First-principles data

1. TiSn₂S₄Se₂ (C2/m, no. 12): r2SCAN+D3(BJ) VRH shear modulus G 21.57 GPa, E_Hill 53.59 GPa, polycrystalline Poisson's ratio ν (Hill average) 0.242
2. Zn₂AgY₃ (P4/mmm, no. 123): PET-OMAD-S (machine-learned potential) VRH shear modulus G 28.38 GPa, E_Hill 73.95 GPa, elastic constant C11 85.46 GPa, elastic constant C12 50.93 GPa, elastic constant C13 50.62 GPa, elastic constant C33 86.61 GPa
3. Al₃InP₂SbAs (Cm, no. 8): PET-MAD-S 1.6 (machine-learned potential) VRH shear modulus G 34.37 GPa, E_Hill 87.57 GPa, frequency of the highest optical mode at Γ in the computed cell 414.1 cm-1, excess enthalpy over a mechanical mixture of Cm InAl₃P₂As₂ and Cm InAl₃P₂Sb₂ 0.340 meV atom⁻¹, polycrystalline Poisson's ratio ν (Hill average) 0.274, estimated Vickers hardness (empirical correlation) 5.190 GPa
4. HgBe₂CdTe₄ (I-4, no. 82): SevenNet-l3i5 (machine-learned potential) VRH shear modulus G 17.80 GPa, E_Hill 46.92 GPa, elastic constant C11 60.42 GPa, elastic constant C12 34.41 GPa, elastic constant C13 35.40 GPa, elastic constant C33 55.43 GPa
5. KInSe (Cmcm): MACE-MPA-0 (machine-learned potential) VRH shear modulus G 10.73 GPa, E_Hill 27.46 GPa, polycrystalline Poisson's ratio ν (Hill average) 0.280, v_L (polycrystal) 2.997 km s⁻¹, aggregate shear-wave velocity V_S 1.657 km s⁻¹, Debye temperature Θ_D from the average sound velocity 171.4 K
6. ZnCd₄SeTe₄ (R3m, no. 160): Stillinger-Weber (force field) VRH shear modulus G 21.68 GPa, E_Hill 56.38 GPa, elastic constant C11 80.63 GPa, elastic constant C12 33.38 GPa, elastic constant C13 29.29 GPa, elastic constant C33 78.34 GPa
7. Ba2LaRh (P4/nmm): PET-OMat-S (machine-learned potential) VRH shear modulus G 10.11 GPa, E_Hill 25.35 GPa, elastic constant C11 40.58 GPa, elastic constant C12 13.65 GPa, elastic constant C13 5.92 GPa, elastic constant C33 27.17 GPa
8. MnAl6Si2 (P-62m): SevenNet-0 (machine-learned potential) VRH shear modulus G 14.99 GPa, E_Hill 42.10 GPa, elastic constant C11 107.6 GPa, elastic constant C12 74.40 GPa, elastic constant C13 65.43 GPa, elastic constant C33 70.49 GPa
9. KMgCsTe₂ (C2/m, no. 12): r2SCAN meta-GGA VRH shear modulus G 5.63 GPa, E_Hill 14.70 GPa, polycrystalline Poisson's ratio ν (Hill average) 0.305, v_L (polycrystal) 2.416 km s⁻¹, aggregate shear-wave velocity V_S 1.279 km s⁻¹, Debye temperature Θ_D from the average sound velocity 121.0 K
10. Co₂RuMo₃Si₃ (P3m1, no. 156): MACE-MPA-0 (machine-learned potential) VRH shear modulus G 48.99 GPa, E_Hill 134.1 GPa, elastic constant C11 263.1 GPa, elastic constant C12 135.1 GPa, elastic constant C13 131.4 GPa, elastic constant C33 215.5 GPa
11. Bi₂Au₂AgK₂Fr (C2/m, no. 12): PET-MAD-S 1.6 (machine-learned potential) VRH shear modulus G 10.04 GPa, E_Hill 25.73 GPa, frequency of the highest optical mode at Γ in the computed cell 167.4 cm-1, excess enthalpy over a mechanical mixture of R-3m FrK₂Au₃Bi₂ and R-3m FrK₂Ag₃Bi₂ -8.217 meV atom⁻¹, polycrystalline Poisson's ratio ν (Hill average) 0.282, v_L (polycrystal) 2.122 km s⁻¹
12. FePd4CoPt3 (Cm): MACE-MPA-0 (machine-learned potential) VRH shear modulus G 71.57 GPa, E_Hill 191.4 GPa, frequency of the highest optical mode at Γ in the computed cell 204.1 cm-1, excess enthalpy over a mechanical mixture of C2/m FePd₄Pt₄ and C2/m FePd₄Co₄ -6.411 meV atom⁻¹, polycrystalline Poisson's ratio ν (Hill average) 0.337, v_L (polycrystal) 4.553 km s⁻¹
13. AuPd₂Pt (C2/m, no. 12): PET-OMat-S (machine-learned potential) VRH shear modulus G 40.66 GPa, E_Hill 113.2 GPa, elastic constant C11 243.4 GPa, elastic constant C12 145.3 GPa, elastic constant C13 134.9 GPa, elastic constant C33 254.1 GPa
14. SnGe3Se8 (C2): SevenNet-l3i5+D3(BJ) (machine-learned potential) (remark: doubtful: it relaxed to a cell whose proportions differ from the given one's by over 8%) VRH shear modulus G 9.87 GPa, E_Hill 24.96 GPa, polycrystalline Poisson's ratio ν (Hill average) 0.264
15. Mg₂Sr₃As₄ (C2/m, no. 12): PET-OMat-S (machine-learned potential) VRH shear modulus G 26.24 GPa, E_Hill 64.89 GPa, frequency of the highest optical mode at Γ in the computed cell 272.2 cm-1, polycrystalline Poisson's ratio ν (Hill average) 0.236, v_L (polycrystal) 4.265 km s⁻¹, aggregate shear-wave velocity V_S 2.505 km s⁻¹
16. Sc₂GeTe (R3m, no. 160): PET-OMAD-S (machine-learned potential) VRH shear modulus G 34.51 GPa, E_Hill 88.87 GPa, elastic constant C11 109.8 GPa, elastic constant C12 38.84 GPa, elastic constant C13 57.52 GPa, elastic constant C33 101.0 GPa
17. LiNaCs₂Se₂ (P-4m2, no. 115): r2SCAN meta-GGA VRH shear modulus G 9.60 GPa, E_Hill 24.94 GPa, elastic constant C11 36.29 GPa, elastic constant C12 11.67 GPa, elastic constant C13 15.12 GPa, elastic constant C33 30.17 GPa
18. HfVGa (P4/nmm): PET-MAD-S 1.6 (machine-learned potential) VRH shear modulus G 42.54 GPa, E_Hill 115.5 GPa, elastic constant C11 152.7 GPa, elastic constant C12 145.8 GPa, elastic constant C13 91.41 GPa, elastic constant C33 251.6 GPa
19. MoZnO₄ (C2/c, no. 15): MACE-MPA-0 (machine-learned potential) VRH shear modulus G 31.20 GPa, E_Hill 82.37 GPa, frequency of the highest optical mode at Γ in the computed cell 847.5 cm-1, polycrystalline Poisson's ratio ν (Hill average) 0.320, v_L (polycrystal) 4.793 km s⁻¹, aggregate shear-wave velocity V_S 2.466 km s⁻¹
20. AgCu₂Co₇ (Amm2, no. 38): PET-OMat-S (machine-learned potential) VRH shear modulus G 56.44 GPa, E_Hill 151.5 GPa, frequency of the highest optical mode at Γ in the computed cell 271.7 cm-1, excess enthalpy over a mechanical mixture of Amm2 Co₇Ag₃ and Amm2 Co₇Cu₃ 7.466 meV atom⁻¹, polycrystalline Poisson's ratio ν (Hill average) 0.342, v_L (polycrystal) 5.076 km s⁻¹
21. Tl₂MgSiTe₂Se₂ (C2, no. 5): PET-OMat-S (machine-learned potential) VRH shear modulus G 8.44 GPa, E_Hill 21.13 GPa, frequency of the highest optical mode at Γ in the computed cell 387.9 cm-1, excess enthalpy over a mechanical mixture of I-42m MgTl₂SiTe₄ and I-42m MgTl₂SiSe₄ 2.794 meV atom⁻¹, polycrystalline Poisson's ratio ν (Hill average) 0.253, v_L (polycrystal) 2.093 km s⁻¹
22. Mg2Cd2Zn4Te3Se5 (Pm): PET-OMat-S+D3(BJ) (machine-learned potential) VRH shear modulus G 17.76 GPa, E_Hill 47.52 GPa, frequency of the highest optical mode at Γ in the computed cell 309.1 cm-1, excess enthalpy over a mechanical mixture of R3m MgCdZn₂Te₄ and R3m MgCdZn₂Se₄ 30.32 meV atom⁻¹, polycrystalline Poisson's ratio ν (Hill average) 0.338, v_L (polycrystal) 3.801 km s⁻¹
23. NiCuCo₁₀ (Cm, no. 8): MACE-MPA-0 (machine-learned potential) VRH shear modulus G 88.30 GPa, E_Hill 229.8 GPa, frequency of the highest optical mode at Γ in the computed cell 264.6 cm-1, excess enthalpy over a mechanical mixture of Amm2 Co₅Ni and Amm2 Co₅Cu 2.439 meV atom⁻¹, polycrystalline Poisson's ratio ν (Hill average) 0.301, v_L (polycrystal) 5.884 km s⁻¹
24. GaPd₂Y₂ (P4/mbm, no. 127): DFT (PBEsol) VRH shear modulus G 28.79 GPa, E_Hill 78.51 GPa, elastic constant C11 112.7 GPa, elastic constant C12 86.21 GPa, elastic constant C13 84.91 GPa, elastic constant C33 128.0 GPa